First-principles data

DFT-PBE gives In2GaAs3 [P3m1] an a of 4.259 Å and a cell length c of 21.10 Å.

DFT-r2SCAN predicts that a (110) slab of Nb5CN4 [I4/m] (19.7 Å film) has a WF of 3.08 eV.

DFT-PBEsol predicts that a (010) slab of NbW3Ti2C6 [C2/m] (9.2 Å film) has an average nearest-neighbour interatomic distance of 2.102 Å, a slab thickness d between the centres of the outermost atoms of 7.801 Å and a minimum nearest-neighbour distance of 2.023 Å.

PET-MAD-S 1.6 (machine-learned potential) predicts that NaBiSSe [R3m] has a formation energy from the elements of -0.88 eV atom⁻¹.

PBE+D3(BJ) predicts that a neutral phosphorus antisite on the nitrogen site (P_N) (site 1 of 5) in Al6N5P [P3m1] (36-atom cell) (remark: doubtful) has a N(E) within ~0.4 eV of E_F of 0.098 states/eV per atom.

DFT-PBE predicts that a sheet of 1T-SnSe2 [P-3m1] (4 layers) has an ionization potential of 5.64 eV.

DFT-PBE gives a (10-10) slab of L11 PtCu (4.7 Å film) a WF of 5.24 eV.

Measurements on LuH2 (Fm-3m) find a formation enthalpy of -49.5 kcal/mol (from dissociation pressures). r2SCAN+D3(BJ) predicts that fluorite-type LuH2 [Fm-3m] (remark: doubtful: it includes the strain energy of another functional's geometry) has a formation energy from the elements of -0.80 eV atom⁻¹.

WC gives B2 LuAu [Pm-3m] a N(E) within ~0.2 eV of E_F of 0.483 states/eV per atom and an average Fermi velocity of 7.233 10⁵ m/s.

WC gives a (110) slab of Fe [Im-3m] (13.6 Å film) a N(E) within ~0.2 eV of E_F of 1.032 states/eV per atom, a spin polarization P close to the Fermi level of 26.54 % and a largest local spin magnetic moment μ_spin of 2.258 μB.

DFT (LDA) predicts that a (010) slab of AuSe [C2/m] (7.5 Å film) has an average nearest-neighbour interatomic distance of 2.495 Å, a slab thickness d between the centres of the outermost atoms of 5.404 Å and a minimum nearest-neighbour distance of 2.458 Å.

rVV10 gives a freestanding sheet of MoSSe [P3m1] (3 layers) (remark: doubtful) an ionization potential of 4.78 eV.

DFT-r2SCAN gives a neutral palladium antisite on the silicon site (Pd_Si) (site 3 of 4) in Pt3PdSi4 [Pm] (32-atom cell, from the pure elements) (remark: doubtful) a formation enthalpy of -0.04 eV.

DFT (LDA) gives ScTaO4 [C2/c] a cell volume per atom of 10.5 Å^3/atom.

DFT (LDA) predicts that Li5CuNb2S8 [P1] (close pair) (remark: doubtful: it includes the strain energy of another functional's geometry) has a pairwise interaction energy ΔE_int (positive = repulsive) of 0.001 eV.

PET-MAD-S 1.6 (machine-learned potential) gives the (11-20) surface of CuPt-ordered In2PAs [R3m] (10.6 Å film) a specific surface energy of 0.64 J m⁻².

DFT-PBE predicts that the (100) surface of ZrO2 [P42/nmc] (5.4 Å film) has an ionization potential of 4.69 eV.

DFT-PBEsol predicts that the (10-10) surface of MnNiTe2 [P-3m1] (10.4 Å film) has a specific surface energy of 0.55 J m⁻².

LAK gives Co2Ni4P3 [Amm2] a N(E) within ~0.4 eV of E_F of 0.329 states/eV per atom.

optB88-vdW predicts that a freestanding sheet of NbZrS2Te2 [P2/m] (1 layer) has a WF of 4.92 eV.

DFT-PBE gives a (110) slab of NbMo [I41/amd] (4.5 Å film) (remark: doubtful: the k-mesh, or the interpolation on it, may be too coarse) a N(E) within ~0.2 eV of E_F of 1.274 states/eV per atom.

r2SCAN+D3(BJ) predicts that a freestanding sheet of Hg3AsSe3SI [P63mc] (2 layers) (remark: doubtful) has an ionization potential of 5.45 eV.

DFT-PBE predicts that a (11-20) slab of ZnSiAsSb [R3m] (6.1 Å film) has a WF of 4.82 eV.

DFT-PBE gives the (010) surface of monoclinic NbTe2 [C2/m] (3.6 Å film) an average nearest-neighbour interatomic distance of 2.690 Å, a slab thickness d between the centres of the outermost atoms of 2.956 Å and a minimum nearest-neighbour distance of 2.690 Å.

DFT-PBE predicts that Li2SbNbO6 [R-3] has a calculated E_g^dir of 3.131 eV.

DFT (LDA) predicts that SnSi7 [P-43m] has a calculated ε(lowest unoccupied) − ε(highest occupied) of 0.123 eV and a calculated largest spacing between adjacent energy levels near the Fermi level of 0.222 eV.

DFT-PBEsol predicts that the (010) surface of CrTaO4 [Cmmm] (9.8 Å film) has an average nearest-neighbour interatomic distance of 1.937 Å, a slab thickness d between the centres of the outermost atoms of 9.061 Å and a minimum nearest-neighbour distance of 1.892 Å.

DFT-HSE06 predicts that antimony incorporated on the silicon sublattice (Sb_Si) in beta-Si3N4 (1 in 12) (remark: doubtful) has a M_tot per cell of 0.000 μB and a largest local spin magnetic moment μ_spin of 0.000 μB.

DFT-r2SCAN gives gallium incorporated on the silicon sublattice (Ga_Si) in Y2AlSi2 [Immm] (16.7% Ga) an a of 4.089 Å and a cell length c of 8.779 Å.

SCAN gives a neutral Pd interstitial in L12 LaPd3 [Pm-3m] (32-atom cell) (remark: doubtful) a N(E) within ~0.4 eV of E_F of 0.262 states/eV per atom.

r2SCAN+rVV10 gives a (11-20) slab of NiAs-type LaI (8.0 Å film) a WF of 2.32 eV.

WC predicts that chromium incorporated on the manganese sublattice (Cr_Mn) in MnS [Fm-3m] (25% Cr) (remark: not the ground state) has a N(E) within ~0.4 eV of E_F of 1.152 states/eV per atom, a spin polarization P close to the Fermi level of -3.52 %, a M_tot per cell of 12.12 μB and a largest local spin magnetic moment μ_spin of 3.671 μB.